Simulation summary

rev-vdW-DF2 run on (101) surface of α-cristobalite SiO2 with 4.9 Q³ silanols/nm², band of the antisymmetric C-H stretch of CH2 bonded to C and Ru (2 modes per cell) at the reacting site after the step O-H* + Ru(EtCp)(dmpd) → O-Ru(dmpd)* + EtCpH (dmpd = 2,4-dimethylpentadienyl), cell area 1.6 nm² (remark: not checked against measurements; the product may have lower forms) finished: infrared band strength per cell for out-of-plane polarisation = 3.4 km/mol
rev-vdW-DF2 run on β-Si3N4(0001) with 6.0 NH2 and 6.0 NH per nm², band of the bend of CH bonded to two C and Ru (mixed with the C-C stretch of CH bonded to two C and Ru; the 3rd highest in wavenumber of 4 such; 2 modes per cell) at the reacting site after the step N-H* + RuCp2 → N-Ru(C5H5)* + CpH, 1.5 nm² cell (remark: not checked against measurements; the product may have lower forms) finished: infrared band strength per cell for out-of-plane polarisation = 4.6 km/mol
rev-vdW-DF2 run on bare Si(100), with buckled dimers (p(2×2)), band of the umbrella of CH3 bonded to Si (3 modes per cell) at the reacting site after the step SiMe3(NMe2) → SiMe3* + NMe2*, 1.2 nm² cell (remark: not checked against measurements; the product may have lower forms) finished: infrared band strength per cell for out-of-plane polarisation = 5.5 km/mol